Simulation summary

1. B19 TiPd (Pmma): TASK mean density of states in a window of roughly ±0.2 eV centred on EF 0.910 states/eV per atom, mean Fermi speed 3.553 10⁵ m/s
2. TiPdSi(010) surface (Pnma, orthorhombic), thickness t = 5.6 Å: HSE computed band gap Eg 0.00 eV
3. Sn₂BiSb₃Te₈ (Cm, monoclinic), neutral Te monovacancy (V_Te) (site 6 of 8), 42 atoms per supercell, pure elements as reference: rVV10 formation energy 1.58 eV
4. Zr2Ni4InGa (P-3m1), (10-10) surface, 10.8 Å film: vdW-DF2 (remark: doubtful: it includes the strain energy of another functional's geometry) surface formation energy 1.57 J/m²